DFT results

1. CoPd2PtSe6 in R-3: vdW-DF-C09 density of states within about 0.4 eV of the Fermi energy 0.606 states/eV per atom, ΔE$_{mix}$ vs. R$\bar{3}$ CoPd$_3$Se$_6$ and R$\bar{3}$ CoPt$_3$Se$_6$ 14.97 meV/atom
2. tetragonal Y$_3$Pt$_{12}$Ga in P4/mmm, V$_{Pt}^{×}$ center (site 4 of 5), 32 atoms per supercell: r2SCAN density of states within about 0.4 eV of the Fermi energy 0.575 states/eV per atom
3. orthorhombic SrCuMnSe$_3$ in Cmcm: PBEsol density of states within about 0.4 eV of the Fermi energy 0.361 states/eV per atom, degree of spin polarisation around E$_F$ 76.24 %, max. atomic spin moment m$_s$ 3.832 Bohr magnetons
4. tetragonal HfNbCN in P4mm, P$_{N}$ center (site 1 of 4), 12.5% P doping: vdW-DF3-opt2 density of states within about 0.4 eV of the Fermi energy 0.349 states/eV per atom
5. rhombohedral Ta$_4$Mo$_3$ in R3m: r2SCAN density of states within about 0.4 eV of the Fermi energy 0.814 states/eV per atom
6. Sr2RhPtN in P4/mmm, O substituting for N, 1 in 6: HSE06 density of states within about 0.4 eV of the Fermi energy 0.206 states/eV per atom
7. Heusler HfCu$_2$Al in Fm$\bar{3}$m, Cu$_{Al}^{×}$ center, 32 atoms per supercell: GAM density of states within about 0.4 eV of the Fermi energy 0.283 states/eV per atom
8. Zr2Pd2Ag2InAl in P-4m2, neutral In-on-Pd antisite, 32-atom cell: HSE06 density of states within about 0.4 eV of the Fermi energy 0.251 states/eV per atom